HSE06 + SOC run on sodalite-type Al6Sr4O12S, n-type carriers finished: highest power factor over relaxation time (300 K) = 2.7 ×10¹⁰ W/(m K² s), highest power factor over relaxation time (600 K) = 7.6 ×10¹⁰ W/(m K² s), highest power factor over relaxation time (900 K) = 14 ×10¹⁰ W/(m K² s)
r2SCAN run on SeF (P1, triclinic) (remark: signs depend on the cell's orientation) finished: second-harmonic coefficient (d14) = 2.01 pm/V, second-harmonic coefficient (d23) = -0.60 pm/V, second-harmonic coefficient (d32) = 0.17 pm/V, second-harmonic coefficient (d22) = -0.04 pm/V
HSE06 run on V2InBiO8 (P-3m1, trigonal) finished: electronic permittivity = 3.94, refractive index = 1.99, birefringence = 0.152, reflectance below the gap = 0.109, electronic polarisability = 21.4 Å³ per formula unit
HSE06 + SOC run on InYS3 (P2_1/m, monoclinic), hole transport finished: Seebeck coefficient at 600 K (doping 1e+18 per cm³) = 690 μV/K, Seebeck coefficient at 600 K (doping 1e+19 per cm³) = 492 μV/K, Seebeck coefficient at 600 K (doping 1e+20 per cm³) = 297 μV/K, Seebeck coefficient at 600 K (doping 1e+21 per cm³) = 125 μV/K